Relaxed structures from a DFT study of Sc on Si's site next to interstitial C in SiC (P63mc); 4H polytype, on the quasi-cubic site of Si

They can include metastable forms, forms that only their symmetry keeps from distorting, and reference structures, such as a clean host or a free molecule. Many lattices were held, and may come from another functional. Learned potentials proposed many of the starting structures, and made any amorphous part.

A supercell with the defect (81 C, 1 Sc and 79 Si atoms, net moment 1 μB), relaxed in HSE06:
161
Lattice="-6.1558 10.6622 0 7.6948 -2.6655 -10.0772 -12.3116 -5.3311 0" pbc="T T T"
Si -4.602 -7.976 -10.062
Si 4.618 -2.659 -10.075
Si -9.204 0 -10.06
Si -6.145 -0.002 -10.074
Si 6.155 0.001 -10.076
Si -7.682 2.671 -10.074
Si -1.552 2.653 -10.068
Si 1.546 2.663 -10.075
Si -3.093 5.324 -10.068
Si -1.541 -2.664 -10.021
C -3.088 -5.359 -8.21
C -6.159 -5.332 -8.187
C -7.707 -2.663 -8.193
C -4.653 -2.659 -8.214
C 1.564 -2.656 -8.207
C 4.626 -2.666 -8.192
C -9.224 0.003 -8.182
C -6.157 -0.001 -8.186
C -3.099 0.011 -8.208
C 0.019 0.019 -8.207
C 3.079 0.003 -8.189
C -10.768 2.662 -8.186
C -7.692 2.665 -8.187
C -4.621 2.663 -8.192
C -1.543 2.662 -8.184
C 1.54 2.675 -8.193
C -6.155 5.309 -8.208
C -3.081 5.329 -8.184
C 0.004 5.33 -8.22
C -1.546 -2.667 -8.077
Si -6.179 -3.555 -7.555
Si -3.178 -3.608 -7.572
Si 0.077 -3.598 -7.569
Si -7.693 -0.891 -7.552
Si -4.622 -0.893 -7.56
Si 1.54 -0.886 -7.559
Si 4.615 -0.89 -7.558
Si -1.54 -0.797 -7.568
Si -9.228 1.779 -7.554
Si -6.156 1.775 -7.555
Si -3.089 1.779 -7.551
Si 0.006 1.791 -7.552
Si 3.07 1.78 -7.558
Si -7.699 4.442 -7.56
Si -4.619 4.431 -7.551
Si -1.537 4.442 -7.565
Si 1.542 4.45 -7.565
Si -3.064 7.109 -7.553
Si 0.005 7.1 -7.567
Si -4.628 -6.233 -7.55
C -3.373 -3.722 -5.76
C -7.705 -6.227 -5.666
C -9.261 -3.551 -5.664
C -6.239 -3.558 -5.663
C -10.764 -0.867 -5.669
C -7.702 -0.89 -5.658
C -4.622 -0.899 -5.662
C 1.534 -0.889 -5.662
C -1.537 -0.602 -5.741
C -12.303 1.751 -5.674
C -9.227 1.778 -5.661
C -6.162 1.773 -5.659
C -3.106 1.805 -5.659
C 0.025 1.83 -5.661
C -10.817 4.375 -5.662
C -7.704 4.447 -5.663
C -4.604 4.406 -5.659
C -1.537 4.439 -5.669
C -5.907 6.97 -5.741
C -3.02 7.109 -5.664
Sc -1.561 -2.676 -5.464
Si -4.693 -2.697 -5.057
Si -3.089 0.035 -5.053
Si -9.298 5.284 -5.058
Si -6.128 5.307 -5.054
Si -6.172 -5.339 -5.049
Si -7.737 -2.664 -5.036
Si -10.769 -2.632 -5.042
Si -9.229 0.011 -5.039
Si -6.16 -0.003 -5.039
Si 3.074 0.002 -5.045
Si 0.015 0.055 -5.047
Si -10.782 2.629 -5.041
Si -13.818 2.659 -5.049
Si -7.694 2.668 -5.04
Si -4.622 2.663 -5.039
Si -1.544 2.666 -5.048
Si -3.075 5.329 -5.05
Si -0.002 5.322 -5.043
Si -4.562 7.986 -5.047
C -0.9 -2.3 -3.426
C -9.219 -5.322 -3.151
C -4.728 -2.684 -3.155
C -13.799 2.657 -3.159
C -1.547 2.659 -3.152
C -9.301 5.244 -3.156
C -12.324 5.319 -3.156
C -6.166 5.342 -3.15
C -3.082 5.328 -3.155
C -8.157 7.732 -3.175
C -7.735 -2.66 -3.143
C -10.758 -2.617 -3.148
C -12.317 -0.011 -3.149
C -9.23 0.013 -3.145
C -6.163 0.001 -3.143
C -3.078 -0.016 -3.15
C 0.07 0.12 -3.145
C -10.78 2.627 -3.147
C -7.691 2.664 -3.144
C -4.619 2.665 -3.148
C -4.472 7.999 -3.145
Si -10.72 -4.365 -2.517
Si -7.691 -4.437 -2.524
Si -12.32 -1.778 -2.521
Si -6.215 -1.775 -2.516
Si -3.272 -1.761 -2.491
Si -9.238 -1.746 -2.503
Si -13.849 0.886 -2.527
Si -10.777 0.868 -2.508
Si -7.697 0.893 -2.509
Si -4.62 0.894 -2.52
Si -1.528 0.89 -2.511
Si -12.291 3.544 -2.523
Si -9.256 3.501 -2.517
Si -15.291 3.561 -2.516
Si -6.149 3.551 -2.519
Si -3.078 3.554 -2.523
Si -7.774 6.044 -2.491
Si -10.804 6.2 -2.52
Si -4.606 6.23 -2.513
Si -5.8 9.087 -2.441
C -10.754 -4.433 -0.627
C -12.314 -1.78 -0.626
C -9.234 -1.763 -0.601
C -6.163 -1.774 -0.622
C -13.856 0.893 -0.634
C -10.771 0.879 -0.604
C -7.699 0.888 -0.603
C -4.612 0.893 -0.628
C -1.532 0.886 -0.618
C -9.235 3.544 -0.622
C -15.365 3.561 -0.62
C -12.307 3.554 -0.631
C -6.149 3.557 -0.628
C -3.076 3.556 -0.625
C -13.844 6.22 -0.631
C -10.775 6.217 -0.622
C -7.7 6.201 -0.626
C -4.616 6.227 -0.621
C -9.25 8.889 -0.625
C -6.11 8.908 -0.611
Si -10.773 -2.666 -0.004
Si -7.698 -2.672 -0.004
Si -12.326 -0.001 -0.011
Si -6.149 0.004 -0.005
Si -10.781 2.663 -0.004
Si -7.687 2.67 -0.004
Si -4.614 2.668 -0.001
Si -12.314 5.327 -0.001
Si -3.079 5.332 -0.003
Si -7.687 7.999 -0.043
